Sr<sub>3</sub>BaO<sub>4</sub> in Cmmm, O-site F (F<sub>O</sub>), 4h site at (0.26, 0, 0.5) | r2SCAN with HSE06 band edges | charge-state transition level (+/0) referenced to the VBM: 4.16 eV | charge-state transition level (+/0) under the CBM: 0.01 eV
stannite copper cadmium tin sulphide, neutral Cd vacancy (V<sub>Cd</sub>), Cd-rich growth conditions | r2SCAN | formation enthalpy: 1.9 eV
PdBa<sub>2</sub>H<sub>4</sub> in Pnma, neutral Pd vacancy (V<sub>Pd</sub>), Pd-rich growth conditions | r2SCAN | formation enthalpy: 1.3 eV
Ag2Mo2O7 in P-1, O vacancy, site 2i at 0.17 0.05 0.67 | r2SCAN with HSE06 band edges (remark: further charges may be stable) | zero-phonon energy for hole capture at a centre of charge +1: 1.83 eV | Franck-Condon shift d<sub>FC</sub> for capture of a hole by a center of charge +1: 0.98 eV | average phonon energy ⟨ħω⟩ for hole trapping at a defect of charge +1: 52 meV | HR factor S, lower limit (h⁺ capture, charge state +1): 18.8 | ΔE<sub>b</sub> (classical, nonradiative hole capture, q = +1): 0.18 eV | E<sub>em</sub> (radiative h⁺ capture, initial charge +1): 0.85 eV
baddeleyite (zirconium(IV) oxide), Si–Al complex (Si<sub>Zr</sub>–Al<sub>Zr</sub>) | HSE06 | pairing energy (positive if bound) for (Al<sub>Zr</sub>–Si<sub>Zr</sub>)<sup>×</sup> formed from Al<sub>Zr</sub><sup>×</sup> + Si<sub>Zr</sub><sup>×</sup>: 1.00 eV | pairing energy (positive if bound) for (Al<sub>Zr</sub>–Si<sub>Zr</sub>)′ formed from Al<sub>Zr</sub>′ + Si<sub>Zr</sub><sup>×</sup>: 0.87 eV
strontium zinc niobate in P-3m1, (01-11) facet, Sr<sub>3</sub>O<sub>3</sub>-terminated, with ZnNb<sub>2</sub>O<sub>6</sub> beneath, from the bulk band edges | HSE06 | ionization potential (IP): 5.3 eV
Ba2ZnF6 in Cmce, (110) surface, ending in F over Ba, from the bulk band edges | HSE06 | ionization potential (IP): 7.8 eV
orthorhombic Y2TiO5 in Pnma, interstitial Ti | HSE06 (remark: further charges may be stable) | charge-state transition level (4+/3+) referenced to the VBM: 2.45 eV | charge-state transition level (4+/3+) under the CBM: 2.73 eV | charge-state transition level (3+/2+) referenced to the VBM: 3.29 eV | charge-state transition level (3+/2+) under the CBM: 1.90 eV | charge-state transition level (2+/+) referenced to the VBM: 4.02 eV | charge-state transition level (2+/+) under the CBM: 1.17 eV
Cu<sub>2</sub>Cd<sub>0.083</sub>Mg<sub>0.917</sub>SiSe<sub>4</sub> in Pmn2<sub>1</sub>, disordered solid solution | r2SCAN | formation energy from the elements: -0.6 eV per atom
(1-10)-oriented C20H26MnN4O12S2 surface in P-1, No. 2, terminated by H (out of MnC2H4N2O4), with C (out of C4O), HN (out of H2N), C (out of CH2), H (out of HO2), C (out of CH) and CH beneath, from the bulk band edges | HSE06 | electron affinity: 3.6 eV
HgTlICl<sub>2</sub> in P2<sub>1</sub>/m | r2SCAN+rVV10 | formation energy from the elements: -0.8 eV per atom
bcc elemental iron in Im-3m, (100) facet, Fe-terminated, with Fe beneath | r2SCAN | vacuum work function: 3.7 eV [experiment: work function 4.67 eV (α, single crystal, (100) face, electropolished, cleaned by argon ion bombardment and annealing)]
aluminium arsenide, (100) facet, terminated by a half-occupied layer of Al, with As beneath, from the bulk band edges | r2SCAN | electron affinity: 3.7 eV [experiment: AlAs (F-43m): electron affinity 3.5 eV (300 K)]
IrPtSe<sub>4</sub> in P2/m | r2SCAN+rVV10 | exfoliation energy per unit area: 44.4 meV/Å² | exfoliation energy per atom: 177 meV/atom | density of states D(E<sub>F</sub>) of the free-standing layer: 0.69 per eV per atom | work function of the layer: 5.72 eV
Y3TaO7 in C2221, N on O's site, site 4b at 0 0.43 0.25 | r2SCAN with HSE06 band edges | number of unpaired electrons (q = +3): 0.00 | number of unpaired electrons (q = +2): 1 | number of unpaired electrons (q = +1): 0.00 | number of unpaired electrons (q = -1): 0.00
ZnIn2SnP4 in I-42m, P vacancy, in the growth that favours it most | r2SCAN with HSE06 band edges | formation energy E<sub>f</sub> of the defect with charge +3 for a Fermi level at the top of the valence band: 1.51 eV | formation energy E<sub>f</sub> of the defect with charge +2 for a Fermi level at the top of the valence band: 1.29 eV | formation energy E<sub>f</sub> of the defect with charge +1 for a Fermi level at the top of the valence band: 1.05 eV | formation energy E<sub>f</sub> of the defect with charge 0 for a Fermi level at the top of the valence band: 1.80 eV | formation energy E<sub>f</sub> of the defect with charge -1 for a Fermi level at the top of the valence band: 2.66 eV | formation energy E<sub>f</sub> of the defect with charge -2 for a Fermi level at the top of the valence band: 4.87 eV
SbS<sub>2</sub> in C2/m, (31-1) facet, S-terminated, with Sb beneath | r2SCAN+rVV10 | mean in-plane tensile surface stress: -0.3 N/m
Ti<sub>3</sub>Zr<sub>3</sub>SiAs<sub>2</sub> in P-62m, (11-20) facet, Ti-terminated, with 2 Zr beneath | r2SCAN | vacuum work function: 3.9 eV
ramanite-(Rb) (RbB<sub>5</sub>O<sub>6</sub>(OH)<sub>4</sub>·2H<sub>2</sub>O), (100) facet, H-terminated, with O, O (out of O<sub>2</sub>H), OH (out of O<sub>2</sub>H), B, B and O beneath | r2SCAN+rVV10 | occupied surface-state energy relative to the VBM: 0.14 eV | mean in-plane tensile surface stress: 0.0 N/m
AuYSi in P6<sub>3</sub>/mmc, (10-12) facet, AuSi-terminated, with 2 Y beneath | r2SCAN | vacuum work function: 4.0 eV
zircon-type ZrSiO<sub>4</sub> in I4<sub>1</sub>/amd, Ar hopping between interstitial positions, neutral charge state | r2SCAN (remark: In r2SCAN a form with the displaced host atom further from the guest, or the host further rearranged, lies up to 0.2 eV below the lowest compact form) | [0 0 1] migration barrier: 0.01 eV | three-dimensional diffusion barrier (upper limit): 2.14 eV
Bi<sub>3</sub>SbSe<sub>3</sub> in P2<sub>1</sub>/m, (001) facet, SbSe-terminated, with 2 Bi beneath, from the bulk band edges | HSE06 | ionization potential (IP): 4.9 eV
zinc blende ZnS in F-43m, Sb hopping between interstitial positions, 1- charge state | r2SCAN (remark: In r2SCAN a form with the displaced host atom further from the guest, or the host further rearranged, lies up to 0.2 eV below the lowest compact form) | barrier to long-range migration in three dimensions: 0.47 eV
zinc orthosilicate-II, Si antisite on the Zn site (Si<sub>Zn</sub>) | HSE06 (remark: further charges may be stable) | charge-state transition level (2+/+) referenced to the VBM: 4.50 eV | charge-state transition level (2+/+) under the CBM: 0.24 eV | charge-state transition level (+/0) referenced to the VBM: 4.67 eV | charge-state transition level (+/0) under the CBM: 0.06 eV